DFT results

When face-centered cubic Pt is calculated with DFT (PBEsol), the electronic density of states near the Fermi level (within about 0.2 eV) is 1.779 states/eV per atom, the average Fermi velocity is 4.308 10⁵ m/s, the ħω_p (directional average) is 8.941 eV and the ρ0λ averaged over transport directions is 3.419 10⁻¹⁶ Ω m². In the lab, it shows a plasma energy of 5.15 eV (fcc, optical).
We ran r2SCAN meta-GGA on ThOs2B2 (thorium osmium boride) in Fddd (under biaxial strain of +1.5% in the (010) plane, other dimensions fixed) and found that its electronic density of states near the Fermi level (within about 0.2 eV) is 0.282 states/eV per atom, its elastic strain energy is 10.31 meV/atom and its mean in-plane stress (negative in compression) is 7.017 GPa.